r²SCAN with HSE06's shift run on a-Sb46Ge6Se48 (remark: a learned potential made the glass; this method failed a lab check: Tauc gap, between like materials) finished: computed Tauc gap energy ET = 0.918 eV
r²SCAN with HSE06's shift run on a-Si0.53Al0.35Y0.12O1.177N0.392 (remark: a learned potential made the glass) finished: computed Tauc gap energy ET = 5.27 eV, refractive index at 633 nm = 1.752